{"compound": "decomposition of surface-bound CHNH2 to surface-bound CHNH and hydrogen adatom on Ru(0001)", "method": "optB88-vdW//rev-vdW-DF2", "remark": "not checked against measurements", "reaction energy relative to isolated adsorbed species, without coadsorbate interactions [eV]": -0.41}
{"compound": "breakdown of Si(CH3)2(OH) already adsorbed on molybdenum (110) into Si(CH3)2* and OH*", "method": "rev-vdW-DF2", "remark": "not checked against measurements", "reaction energy relative to isolated adsorbed species, without coadsorbate interactions [eV]": -0.18}